Q: What does transition-state theory on HSE06-D3(BJ)//r2SCAN+rVV10 give for the reaction MoCl5 → MoCl4* + Cl* at a full inhibitor layer of acetylacetone (enol) (bound by Hacac + OH* → C5H7O2* + H2O; 3.3 per nm²) on a-HfO$_{2}$ with a surface OH coverage of 6.7 per nm² (1.19 nm² supercell, gas pressure 10 Pa) (remark: not checked against measurements; an electron may have moved between the precursor and the surface; from a constrained structure, not a true saddle; in the adsorbed product the ligand only bridges to the surface; its electronic state is in doubt; one patch of a glass that a learned potential made; the adsorbed precursor is ionized, so this holds only at about one per cell; the product can fall back, so it assumes a further step that takes 1 s; the top may be a constrained point on the way into the layer; the top of the way in, as none of the reaction's own was located; with estimated vibrations)?
A: The log10 of the net rate per site in s⁻¹, ignoring competing reactions (250 °C) is -16.5, the log10 of the net rate per site in s⁻¹, ignoring competing reactions (400 °C) is -16.0 and the log10 of the net rate per site in s⁻¹, ignoring competing reactions (550 °C) is -15.6.

Task: estimate the transition-state theory on rev-vdW-DF2//r2SCAN+rVV10 result for (1,3-cyclohexadiene)(p-cymene)ruthenium adsorbed on a full inhibitor layer of butanethiol (bound by BuSH → C4H9S* + ½ H2; 5.6 per nm²) on bare TiN(100) (1.78 nm² cell, gas at 10 Pa) (remark: not checked against measurements; its electronic state is in doubt; the reference layer relaxed to a lower form; with estimated vibrations).
Answer: log10 of the equilibrium fractional coverage by the intact molecule, ignoring reactions (250 °C) -11.2

Task: estimate the HSE06-D3(BJ)//r2SCAN+rVV10 result for bis(ethylbenzene)molybdenum adsorbed on α-cristobalite SiO$_{2}$(101) surface with 4.9 Si-H groups per nm² (1.63 nm² supercell) (remark: not checked against measurements).
Answer: molecular adsorption energy (negative if bound) -0.76 eV

Task: estimate the transition-state theory on rev-vdW-DF2//r2SCAN+rVV10 result for the reaction Hf(NMe2)4 → C8H23HfN4* + H* (by C-H scission; Hf(NMe2)4 = tetrakis(dimethylamido)hafnium) at a full inhibitor layer of pentanenitrile (bound by BuCN → C5H8N* + ½ H2; 2.7 per nm²) on bare W(110) surface (1.48 nm² supercell, gas pressure 10 Pa) (remark: not checked against measurements; a product has no bond to the surface, and might desorb; with estimated vibrations).
Answer: log10 of the reverse rate constant in s⁻¹ (250 °C) 10.7